Computed values

1. a-InGaZnO4, In atom (bonded to 5 O; 3.84 Å from the defect) at an O vacancy holding one H (charge -1; as H on metal; the missing O was bonded to 1 In and 2 Ga; nearest metals Ga at 1.5 Å, Zn at 1.6 Å, Zn at 2.3 Å, Ga at 2.5 Å and Ga at 3.0 Å): r2SCAN (remark: not checked against measurements; a learned potential made the glass; metals trap two of the electrons, and in HSE06 such forms are almost never as stable as charge +1; without the cell's charged background, about 0.2 eV higher per unit of positive charge; with the core hole its sign may differ) initial-state In 1s binding-energy shift (relative to its element's mean in the defect-free film) 0.40 eV, initial-state In 1s binding-energy shift (relative to the same atom without the defect) -0.11 eV